EuGa (space group C2/m); PBEsol; longitudinal sound velocity vl (polycrystalline) 3.030 km/s; transverse sound velocity vt of the polycrystalline aggregate 1.646 km/s; ΘD (elastic) 189.8 K
Ta2NbMoSe8 (space group No. 44), Br substitutional on Se (BrSe) (site 4 of 4), 1 in 16; r2SCAN+D3(BJ) (remark: doubtful: the cells may differ in a second way, such as a distortion that only some of them made, so their differences needn't come from the stated change); N(E) within ~0.4 eV of EF 0.470 states/eV per atom
Ba3MnSb2O6 (space group No. 164); CHGNet 0.3.0 (machine-learned potential); stiffness matrix element C44 8.56 GPa; polycrystalline Poisson's ratio ν (Hill average) 0.420; longitudinal sound velocity vl (polycrystalline) 3.019 km/s; transverse sound velocity vt of the polycrystalline aggregate 1.118 km/s; ΘD (elastic) 141.1 K
Ga2Se3 (gallium sesquiselenide) (space group No. 12), nanosheet, 1 layer; r2SCAN+D3(BJ); reciprocal of the direction-averaged inverse hole effective mass 0.384 m₀
CaSb2F12 (space group No. 2), nanosheet, 1 layer; HSE06+D3; cleaving energy 0.15 J/m²
Au5Zn2Al2(010) surface (space group No. 12), 4.4 Å film; r²SCAN; specific surface energy 0.83 J/m²
Y3AgZn2 (space group No. 123); PET-OMAD-S (machine-learned potential); min. optical phonon freq. at Γ (imag. as negative) 71.63 cm⁻¹
LiMgBN2(100) surface (space group No. 119), 3.8 Å film; rMS-RPBEl; VBM depth below vacuum 4.55 eV
Hf2CSi(11-20) surface (space group No. 194), 8.1 Å film; HSE06; WF 3.35 eV
ScRh3Si7 (space group R-3c), In substituting for Si (9-fold site), 1 in 28; HSE06; ΔE_sub 1.10 eV
FeIn2Se4 (iron diindium tetraselenide) (space group No. 121), (101)-oriented surface, 5.1 Å film; r2SCAN+rVV10; largest atomic spin magnetic moment 3.416 μ_B
K2MgGeS4 (space group No. 121); PBEsol; ΔEf -1.07 eV atom⁻¹